rVV10 predicts that Ge2SSe3 in Cm has a ΔEf of -0.21 eV per atom.